According to r2SCAN, SrZnO<sub>2</sub> in Pnma, no. 62 has a density of 5.59 g/cm³, an energy above competing phases of -13 meV/atom and a cohesive energy of 4.56 eV/atom.
According to r2SCAN+rVV10, TlSnNb2S4 in P-6m2 has a density of 6.43 g/cm³, an energy above competing phases of 7 meV/atom, a cohesive energy of 5.00 eV/atom and a states at Fermi level of 0.23 per eV per atom.